Compound, Space group, Method, Remark, Mixing enthalpy with respect to I4mm Pb2TiSnO6 and I4mm Ba2TiSnO6 [meV atom⁻¹]
SnTiPbBaO6, "Imm2, No. 44", revTPSS, doubtful: it includes the strain energy of another functional's geometry, 46.55